DFT results

formula & case & method & remark & result \\
\hline
HCOOH* → CHOH* + O* on Ir(111) at a MeCp precoverage of 1.9 nm⁻² & 1.61 nm² cell & rev-vdW-DF2 & this method missed its lab check on clean surfaces' barriers & activation energy from the adsorbed reactant 0.73 eV; E$_{TS}$ − E(separately adsorbed products) 0.58 eV \\
reaction RuCp2* → Ru(Cp)* + (Cp)* on Ru(10-15) precovered with 1.8 (Cp) per nm² & 1.69 nm² cell & rev-vdW-DF2 & this method missed its lab check on clean surfaces' barriers; an adsorbate's ring lies on the surface, and has nearly left its metal & activation energy from the adsorbed reactant 0.19 eV \\